formula & symmetry & theory & Ag 4d electron count per atom (filled states) & barycentre of the filled part of the Ag 4d band referenced to the valence band edge E_v [eV] & Ba 5p electron count per atom (filled states) & barycentre of the filled part of the Ba 5p band referenced to the valence band edge E_v [eV] & Si 3p electron count per atom (filled states) & S 3p electron count per atom (filled states) \\
\hline
Ag2BaSiS4 & I222 & DFT (r2SCAN) & 9.8 & -4.04 & 6.0 & -13.41 & 2.2 & 4.9 \\